{"formula": "bare Ir(111)", "case": "surface Ir atom (bonded to 9 Ir, and to C and Al of the adsorbate; 0.2 Å above the adsorbate-free surface's top heavy atom) beside the adsorbed product of the step AlHMe2 → AlMe2* + H*, coverage 0.98 per nm²", "xc": "RPBE ΔSCF on r2SCAN+rVV10 geometries", "remark": "its lab check passed, but had no case like this; the product may have lower forms", "Ir 4f7/2 binding energy (referenced to the Fermi level, calibrated to one measured line) [eV]": 60.57, "Ir 4f7/2 chemical shift referenced to the substrate's own Ir 4f7/2 line [eV]": -0.24}